Calculated properties

## F-terminated m-HfO2(-111) (18.3 F nm⁻²), C atom (bonded to H, O and 2 C) of intact adsorbed iPrOH, θ = 0.76 nm⁻²
PBEsol ΔSCF on r2SCAN+rVV10 geometries results
remark: its lab check passed, but had no case like this; the surface is metastable, as it has a lower form; a bond of the surface opens
C 1s binding energy (referenced to the vacuum level of the adsorbate-free surface, calibrated to one measured line): 292.82 eV

## RuAl(110) (clean surface), C atom (bonded to F, and to 2 Ru of the surface) of intact adsorbed CF, θ = 1.00 nm⁻²
PBEsol ΔSCF on r2SCAN+rVV10 geometries results
remark: its lab check passed, but had no case like this; at best metastable, as a reacted form is lower
C 1s binding energy (referenced to the Fermi level, calibrated to one measured line): 285.67 eV